[r2SCAN+rVV10] amorphous SiO2 surface carrying 4.1 × 10¹⁴ OH/cm², band of the bend of OH bonded to Si (mixed with the Si-O stretch of OH bonded to Si; the 2nd highest in wavenumber of 3 such; one mode per cell) at the reacting site before the step O-H* + (O)2Hf(NEtMe)2* → (O)3Hf(NEtMe)* + HNEtMe (earlier: Hf(NEtMe)4 binds at O-H and loses NEtMe as HNEtMe, then the grafted group loses NEtMe as HNEtMe to another O-H), slab model with a cell area of 1.5 nm² (remark: not checked against measurements; one small patch, and a learned potential made the glass): infrared intensity per cell for polarization perpendicular to the surface = 1.3 km/mol
[rev-vdW-DF2] Si(111) with each topmost Si atom capped by a single OH group, band of the Si-O stretch of OH bonded to Si (5 modes per cell) at the reacting site before the step O-H* + MoO2Cl2 → O-MoO2Cl* + HCl, slab model with a cell area of 1.2 nm² (remark: not checked against measurements; an idealized termination): infrared intensity per cell for polarization perpendicular to the surface = 190 km/mol
[r2SCAN+rVV10] β-Si3N4(0001) with 6.0 NH2/nm² and 6.0 NH/nm², band of the twist of NH2 bonded to Hf and Si (mixed with the wag of NH2 bonded to Hf and Si; the higher in wavenumber of 2 such; one mode per cell) at the reacting site before the step N-HfCl2(NH2)* + NH3 → N-HfCl(NH2)2* + HCl (earlier: HfCl4 binds at N-H and loses Cl as HCl, then NH3 replaces the grafted group's Cl with NH2, releasing HCl), slab model with a cell area of 1.5 nm² (remark: not checked against measurements): infrared intensity per cell for polarization perpendicular to the surface = 22 km/mol
[rev-vdW-DF2] hydroxylated monoclinic HfO2(-111), with 2.3 terminal OH and 2.3 bridging OH per nm², band of the antisymmetric C-H stretch of CH3 bonded to In (4 modes per cell) at the reacting site after the step O-H* + InMe3 → O-InMe2* + CH4, 1.3 nm² cell (remark: not checked against measurements; the product may have lower forms): infrared intensity per cell for polarization perpendicular to the surface = 11 km/mol